DFT results

Compound & Case & Functional & Result \\
\hline
Ge(111) with a monolayer of H (one on each outermost Ge atom) & etch step (*Ge)3Ge(OH) + HF(g) → (*Ge)2GeF(OH) + *GeH (HF breaking the Ge-Ge back bond), 1.25 nm² cell & r2SCAN+rVV10 & Ge-F distance at the transition state (a bond that the reaction forms) 2.03 Å; Ge-H distance at the transition state (a bond that the reaction forms) 1.76 Å; scissile F–H bond length in the transition structure 1.18 Å; TS bond distance of the Ge–Ge bond cleaved in the reaction 3.07 Å; TS imaginary frequency (lower bound) 754 cm^-1 \\
Si(111) with a monolayer of H (one on each outermost Si atom) & etch step (*Si)GeHCl2 + HF(g) → *SiH + GeHCl2F(g) (HF breaking the last Ge-Si back bond), 1.15 nm² cell & r2SCAN+rVV10 & Ge-F distance at the transition state (a bond that the reaction forms) 2.01 Å; Si-H distance at the transition state (a bond that the reaction forms) 1.75 Å; scissile F–H bond length in the transition structure 1.26 Å; scissile Ge–Si bond length in the transition structure 2.75 Å; TS imaginary frequency (lower bound) 1060 cm^-1 \\